First-principles data

[rev-vdW-DF2] Mo(N(CH3)2)4 adsorbed on Mo(110) precovered with 5.7 CH3 per nm², 1.75 nm² cell: shortest bond from adsorbate Mo to surface Mo = 2.67 Å, shortest bond from adsorbate N to surface Mo = 2.19 Å, shortest bond from adsorbate H to surface Mo = 2.17 Å, longest Mo-N bond length within the adsorbate = 2.20 Å, longest C-N bond length within the adsorbate = 1.48 Å